Simulation summary

ωB97X-D3(BJ) gives the RhF6···CH3SH precursor complex on the gas-phase protolysis pathway to Rh(CH3S)F5 + HF (quartet) a H-F distance (bond that the reaction forms) of 1.56 Å and a H-F Mayer bond order (bond that the reaction forms) of 0.12. ωB97X-D3(BJ) predicts that the gas-phase protolysis IrF6 + (CH3)2NNH2 → Ir(CH3N(CH3)NH)F5 + HF has a H-F distance (new bond in the second product) of 0.93 Å and a H-F Mayer bond order (new bond in the second product) of 0.97. ωB97X-D3(BJ) predicts that the reactant complex of the gas-phase protolysis GaClF2 + HCl → GaCl2F + HF (singlet) has a H-F distance (bond that the reaction forms) of 2.39 Å and a H-F Mayer bond order (bond that the reaction forms) of 0.00. ωB97X-D3(BJ) gives the reactant complex of the gas-phase protolysis HfF4 + (CH3)3CNH2 → Hf((CH3)3CNH)F3 + HF (singlet) a H-F distance (bond that the reaction forms) of 2.53 Å and a H-F Mayer bond order (bond that the reaction forms) of 0.00. ωB97X-D3(BJ) predicts that an intermediate in the homogeneous gas-phase conversion of PtF6 and HCl into PtClF5 and HF via protolysis (triplet, whose only reacting bonds are the old Pt-F and the new H-F) has a H-F distance (bond that the reaction forms) of 0.99 Å and a H-F Mayer bond order (bond that the reaction forms) of 0.75. ωB97X-D3(BJ) gives the transition state for the gas-phase protolysis reaction SiF(OCH3)3 + CH3OH → Si(OCH3)4 + HF (singlet path) a H-F distance (forming bond) of 1.28 Å and a H-F Mayer bond order (forming bond) of 0.34. ωB97X-D3(BJ) gives the RuClF4···HCl precursor complex on the gas-phase protolysis pathway to RuCl2F3 + HF (quartet) a H-F distance (bond that the reaction forms) of 2.48 Å and a H-F Mayer bond order (bond that the reaction forms) of 0.00.